Simulation summary

Ta4AuC2P in P-6m2 by PBEsol → second-order elastic constant C33 418.4 GPa, second-order elastic constant C44 134.2 GPa, Poisson's ratio ν_H in the Hill approximation 0.282, longitudinal sound speed in the polycrystalline material 5.333 km/s, S-wave velocity of the polycrystalline material 2.937 km/s, θ_D from the mean sound velocity 405.5 K
SiO2 in I41/amd by PBEsol → second-order elastic constant C33 354.3 GPa, second-order elastic constant C44 162.6 GPa, Poisson's ratio ν_H in the Hill approximation 0.230, longitudinal sound speed in the polycrystalline material 10.75 km/s, S-wave velocity of the polycrystalline material 6.365 km/s, θ_D from the mean sound velocity 1023 K; vs experiment: SiO2 (amorphous): Poisson's ratio 0.17 (glass), Debye temperature 495 K (from elastic constants, from low-temperature elastic constants); SiO2 (amorphous, fused quartz): longitudinal speed of sound 5968 m/s, transverse speed of sound 3764 m/s
Al1 H3 K3 Sb3 Sc2 in R3 by HSE06 → second-order elastic constant C33 20.81 GPa, second-order elastic constant C44 9.77 GPa, Poisson's ratio ν_H in the Hill approximation 0.318, longitudinal sound speed in the polycrystalline material 3.402 km/s, S-wave velocity of the polycrystalline material 1.759 km/s, θ_D from the mean sound velocity 191.9 K
C1 Ge4 Si1 in P3m1 by HSE06 → second-order elastic constant C33 227.5 GPa, second-order elastic constant C44 60.53 GPa, Poisson's ratio ν_H in the Hill approximation 0.227, empirically predicted hardness H_V 9.383 GPa, longitudinal sound speed in the polycrystalline material 5.996 km/s, S-wave velocity of the polycrystalline material 3.563 km/s
Mg2 Se1 Te1 in I-42d by r²SCAN → second-order elastic constant C33 55.73 GPa, second-order elastic constant C44 22.90 GPa, Poisson's ratio ν_H in the Hill approximation 0.339, longitudinal sound speed in the polycrystalline material 4.260 km/s, S-wave velocity of the polycrystalline material 2.103 km/s, θ_D from the mean sound velocity 226.9 K
La1 Ni1 Ti2 in P4/mmm by PBEsol → second-order elastic constant C33 122.0 GPa, second-order elastic constant C44 36.24 GPa, direction-averaged Drude plasma frequency 3.869 eV, basal-plane Drude plasma energy ħω_p 4.045 eV, c-axis unscreened plasma energy 3.492 eV, direction-averaged ρλ 10.78 10⁻¹⁶ Ω m²
Al3 Cu3 Ni2 in P-62m by PBEsol → second-order elastic constant C33 230.0 GPa, second-order elastic constant C44 82.45 GPa, Poisson's ratio ν_H in the Hill approximation 0.293, longitudinal sound speed in the polycrystalline material 6.162 km/s, S-wave velocity of the polycrystalline material 3.336 km/s, θ_D from the mean sound velocity 480.8 K
N3 Ti2 Zr1 in P4/nmm by PBEsol → second-order elastic constant C33 578.8 GPa, second-order elastic constant C44 146.9 GPa, Poisson's ratio ν_H in the Hill approximation 0.231, longitudinal sound speed in the polycrystalline material 9.150 km/s, S-wave velocity of the polycrystalline material 5.411 km/s, θ_D from the mean sound velocity 821.6 K
Al1 Cr2 Mn3 in P4/mmm by HSEsol → second-order elastic constant C33 505.9 GPa, second-order elastic constant C44 167.2 GPa, Poisson's ratio ν_H in the Hill approximation 0.229, longitudinal sound speed in the polycrystalline material 8.315 km/s, S-wave velocity of the polycrystalline material 4.928 km/s, θ_D from the mean sound velocity 735.1 K
V2CSn MAX phase in P63/mmc by SOGGA11 → second-order elastic constant C33 229.2 GPa, second-order elastic constant C44 69.38 GPa, Poisson's ratio ν_H in the Hill approximation 0.274, longitudinal sound speed in the polycrystalline material 5.741 km/s, S-wave velocity of the polycrystalline material 3.204 km/s, θ_D from the mean sound velocity 438.4 K
Ca1 Cu1 Pt1 Si2 in I-4m2 by PBEsol → second-order elastic constant C33 205.4 GPa, second-order elastic constant C44 62.13 GPa, Poisson's ratio ν_H in the Hill approximation 0.309, longitudinal sound speed in the polycrystalline material 5.123 km/s, S-wave velocity of the polycrystalline material 2.693 km/s, θ_D from the mean sound velocity 352.4 K
Al7 Ba2 Si1 in P-4m2 by PBEsol → second-order elastic constant C33 111.8 GPa, second-order elastic constant C44 40.16 GPa, Poisson's ratio ν_H in the Hill approximation 0.252, longitudinal sound speed in the polycrystalline material 5.300 km/s, S-wave velocity of the polycrystalline material 3.050 km/s, θ_D from the mean sound velocity 356.7 K